At the r2SCAN level, F on O's site next to In on Sn's site in α-SnO in P4/nmm (charge 0) (remark: such values missed their lab check, which had only other elements) shows a Sn 3d ΔBE (initial state, defective minus perfect crystal, 2-atom average at 2.9 Å from the defect center) of 0.14 eV, an initial-state Sn 3d BE shift vs. pristine bulk (one atom, 3.0 Å from defect center) of 0.23 eV, a Sn 3d ΔBE (initial state, defective minus perfect crystal, 4-atom average at 3.8 Å from the defect center) of -0.05 eV, a Sn 3d ΔBE (initial state, defective minus perfect crystal, 2-atom average at 4.6 Å from the defect center) of -0.01 eV and an initial-state Sn 3d BE shift vs. pristine bulk (one atom, 4.7 Å from defect center) of -0.08 eV.